Computed values

LAK on r²SCAN geometries run on underdense amorphous InGaZnO4 of density 5.53 g/cm³, H atom (of a hydroxyl; nearest O at 0.976 and 2.13 Å; its O has Ga at 1.95 Å (which has 4 O), Ga at 2.17 Å (5 O), Zn at 2.20 Å (5 O)) at interstitial H (charge +1; as a hydroxyl; nearest metals Ga at 2.4 Å, Ga at 2.6 Å, Zn at 2.6 Å, Zn at 2.9 Å and Ga at 3.0 Å) (remark: such values missed their lab check, which had only other elements; a learned potential made the glass) finished: quadrupole coupling C_Q of ²H = 0.267 MHz, field-gradient asymmetry η = 0.04